Formula  System  Method  Remark  Result
amorphous SiOCN with 11% H (modelled as Si40O40N18C10H14)  reaction Si-N + NH3 → Si-NH2 + H-N of one molecule with one Si-N bond, at one 1.8 Å bond picked for a low transition state, with the attacked Si bonded to 1 O, 2 N and 1 C, and the leaving N to 3 Si at angles of 111° and 131° to the bond  r²SCAN+rVV10  barely checked against measurements; the glass is a bond-switching model; other bonds change too; probably about 0.2 eV too low, to judge by coupled cluster on molecules; includes the molecule's move from another atom, where it may react more easily  activation barrier (from the molecule's lowest state beside the bond) 0.73 eV
Si(001)-(2×1) with SB steps lacking rebonded edge atoms and H passivation away from the reaction site  reaction AsH3(g) → AsH2* + H* (dissociative adsorption) at two neighbouring atoms of a step's edge (bare Si and bare Si), surface supercell of 4.73 nm²  RPBE//r²SCAN+rVV10  r2SCAN+rVV10 missed its lab check on barriers; a spin crossing wasn't calculated  activation barrier (from the adsorbed state) 0.05 eV; transition-state energy (relative to the separated reactants) -0.01 eV; reverse barrier 1.94 eV